Calculated properties

a single B atom inserted into amorphous W2N (in one cell, at the most stable site, with nearby atoms W 2.14, W 2.19, W 2.20, W 2.29, W 2.29, W 2.37, W 2.49 Å away, without zero-point energy) was studied in PBEsol on rescaled r2SCAN geometries (remark: not checked against measurements; the glass itself settled at a site, which makes this unsure; a most stable site has a host atom moved to another place, and a lower one may have been missed; a learned potential made the glass), where its per-atom solution energy at the ground-state site, relative to α-rhombohedral boron equals -1.32 eV.

Within DFT-r2SCAN, a single C atom inserted into amorphous TaC (one cell, lowest-energy site, 5 × Ta at 2.04, 2.11, 2.23, 2.25, 2.28 Å, zero-point energy not included) (remark: not checked against measurements; a learned potential made the glass) is found to have a solution energy per atom at the lowest-energy site, referenced to diamond of -0.08 eV.

a single Br atom inserted into amorphous Ta2N (in one cell, at the most stable site, with nearby atoms Ta 2.61, Ta 2.63, Ta 2.71, Ta 2.75, Ta 2.76, N 2.89 Å away, without zero-point energy) was studied in PBEsol on rescaled r2SCAN geometries (remark: not checked against measurements; a cell of the glass isn't fully settled; a most stable site has a host atom moved to another place, and a lower one may have been missed; a learned potential made the glass), where its incorporation energy per atom at the most stable site (Br2 gas reference) equals -0.10 eV.

Within RPBE on rescaled r2SCAN geometries, an extra H atom in amorphous Ru80P20 (in one cell, at the most stable site, with nearby atoms Ru 1.81, Ru 1.87, Ru 1.90, Ru 2.08 Å away, without zero-point energy) (remark: the same calculation in r2SCAN missed its lab check on diffusion barriers; a learned potential made the glass) is found to have an incorporation energy per atom at the most stable site (H2 gas reference) of 0.16 eV.

Within DFT-r2SCAN, a single S atom inserted into amorphous WN (1 cell, minimum-energy site, neighbor distances d(W) = 2.34, 2.44, 2.53 Å, excl. ZPE) (remark: not checked against measurements; a learned potential made the glass) is found to have a ΔE_sol per atom from triplet S2(g) at the lowest-energy site of -0.86 eV.

a single O atom inserted into amorphous TiB2 (zero-point energy omitted, average of the model structures) was studied in DFT-r2SCAN (remark: not checked against measurements; the glass itself settled at a site, which makes this unsure; a most stable site has a host atom moved to another place, and a lower one may have been missed; a learned potential made the glass), where its ΔE_sol per atom from triplet O2(g) at the lowest-energy site equals -3.93 eV.

an extra Ar atom in amorphous WN (mean over cells, without zero-point energy) was studied in DFT-r2SCAN (remark: not checked against measurements; a most stable site has a host atom moved to another place, and a lower one may have been missed; a learned potential made the glass), where its E_sol per atom at the most stable site, Ar gas reference equals 3.81 eV.

Within PBEsol on rescaled r2SCAN geometries, an extra S atom in amorphous Ti35Al15N50 (in one cell, at the most stable site, with nearby atoms Al 2.33, Ti 2.46, Ti 2.50, Ti 2.55, Ti 2.57, Ti 2.69 Å away, without zero-point energy) (remark: not checked against measurements; a most stable site has a host atom moved to another place, and a lower one may have been missed; a learned potential made the glass) is found to have a ΔE_sol per atom from triplet S2(g) at the lowest-energy site of -2.34 eV.

Within PBEsol on rescaled r2SCAN geometries, a single Ar atom inserted into amorphous Ti35Si22N43 (in one cell, at the most stable site, with nearby atoms N 2.68, N 2.69, Ti 2.69, N 2.74, Ti 2.97, N 3.01, Ti 3.01, Ti 3.03, N 3.04, N 3.05, Ti 3.05, Ti 3.44 Å away, without zero-point energy) (remark: not checked against measurements; a most stable site has a host atom moved to another place, and a lower one may have been missed; a learned potential made the glass) is found to have an E_sol per atom at the most stable site, Ar gas reference of 2.07 eV.

Within PBEsol on rescaled r2SCAN geometries, a single Ar atom inserted into amorphous Ti35Al15N50 (zero-point energy omitted, average of the model structures) (remark: not checked against measurements; a site's energy may be too low, if the glass itself settled; a cell of the glass isn't fully settled; a most stable site has a host atom moved to another place, and a lower one may have been missed; the glass itself settled at a site, which makes this unsure; a learned potential made the glass) is found to have an E_sol per atom at the most stable site, Ar gas reference of 2.02 eV.

Within PBEsol on rescaled r2SCAN geometries, a single He atom inserted into amorphous Ti37Al27C36 (in one cell, at the most stable site, with nearby atoms Ti 1.87, Al 2.41, Al 2.48 Å away, without zero-point energy) (remark: not checked against measurements; a learned potential made the glass) is found to have an E_sol per atom at the most stable site, He gas reference of 1.50 eV.

Within RPBE on rescaled r2SCAN geometries, a single B atom inserted into amorphous TaN (single cell, lowest-energy configuration, local environment Ta (2.20, 2.28, 2.28, 2.32, 2.36, 2.41 Å), no ZPE) (remark: not checked against measurements; a most stable site has a host atom moved to another place, and a lower one may have been missed; a learned potential made the glass) is found to have a per-atom solution energy at the ground-state site, relative to α-rhombohedral boron of -0.49 eV.